Calculated properties

Cu2SrSe2 in #164, (11-20)-oriented surface, film 6.2 angstroms in thickness | N12 (remark: doubtful: it includes the strain energy of another functional's geometry) | surface energy σ: 0.30 J/m^2
PdGd2BaO5 in #127, (101)-oriented surface, film 8.7 angstroms in thickness | DFT-PBEsol | maximum local spin moment: 6.842 μB
GaNiMgSr in #160, zirconium at the strontium position, 1/8 substitution | DFT-HSE06 | electronic density of states near the Fermi level (within about 0.4 eV): 0.520 states/eV per atom
1T'-TaTe2 in #12, phosphorus at the tellurium position (site 2 of 3), 1/18 substitution | rVV10 (remark: doubtful: the cells may differ in a second way, such as a distortion that only some of them made, so their differences needn't come from the stated change) | electronic density of states near the Fermi level (within about 0.4 eV): 0.425 states/eV per atom
two-layer pseudowollastonite (CaSiO3), platinum at the silicon position (site 1 of 2), 1/6 substitution | v2-sregTM | M_tot per cell: 2.012 μB | maximum local spin moment: 0.882 μB
In4Sc4Y5 in #2, hafnium at the scandium position, 1/8 substitution | DFT-r2SCAN | unit-cell parameter a: 4.753 Å | length of lattice vector b: 8.848 Å | length of lattice vector c: 9.084 Å | average distance from the impurity site to the 12 nearest atoms: 3.277 Å | relative change in volume per atom: -0.730 %
rutile VO2 in #136, (110)-oriented surface, film 6.4 angstroms in thickness | DFT-HSE06 (remark: doubtful: it includes the strain energy of another functional's geometry) | surface energy σ: -0.02 J/m^2
MgPbS2 in R-3m, (11-20) surface, 3.9 Å film | DFT-HSE06 | ionization potential: 5.89 eV
AuBO2 in #15 | BLYP+D3(BJ) (remark: doubtful: it relaxed to a cell whose proportions differ from the given one's by over 8%) | calculated bandgap: 1.15 eV
L12 TiAl3 in Pm-3m, (111) surface, 11.4 Å film | DFT-r2SCAN | electronic density of states near the Fermi level (within about 0.2 eV): 0.342 states/eV per atom
Ti3C2N in #71, (010)-oriented surface, film 6.4 angstroms in thickness | DFT-PBEsol | electronic density of states near the Fermi level (within about 0.2 eV): 0.263 states/eV per atom
AgCuNiSn in P21/m, (010) surface, 6.5 Å film | vdW-DF2 (remark: doubtful: it includes the strain energy of another functional's geometry) | surface energy σ: 0.36 J/m^2
Pd4Ni3Cu3Rh2 in #139 | DFT-PBEsol | calculated bandgap: 0.00 eV
CuBaK2N6O12 in #69, neutral barium-on-potassium antisite defect, supercell of 44 atoms | r²SCAN+D3(BJ) | M_tot per cell: 1 μB | maximum local spin moment: 0.319 μB
AuAg6In2 in C2/m | GAM | electronic density of states near the Fermi level (within about 0.4 eV): 0.294 states/eV per atom
GaAlBP3 in Cm, neutral Ga vacancy (site 2 of 2), 36-atom cell, from the pure elements | DFT-HSE06 (remark: doubtful: it includes the strain energy of another functional's geometry) | formation energy: 4.87 eV
Cd2FeMn7Ta2 in #6 | DFT-HSE06 | calculated bandgap: 0.00 eV
ULi3O4 in #139 | PBEsol+U | maximum local spin moment: 0.813 μB
Al5Rh2Hf in #139 | DFT-r2SCAN | electronic density of states near the Fermi level (within about 0.2 eV): 0.428 states/eV per atom
Al4Au7PtHf4 in #216, well-separated dopants | DFT-HSE06 | electronic density of states near the Fermi level (within about 0.4 eV): 0.239 states/eV per atom
PbAt2 in #166, sheet, 1-layer | rVV10 | calculated bandgap: 1.93 eV
Al2GaHf in #139, cadmium at the aluminum position, 1/18 substitution | WC | electronic density of states near the Fermi level (within about 0.4 eV): 0.338 states/eV per atom
Pb2FeNbO6 in Fm-3m | DFT-HSE06 | volume: 12.7 Å³/atom
Co4Mn in #87 | HSE12 | net spin moment: 2.35 μB per atom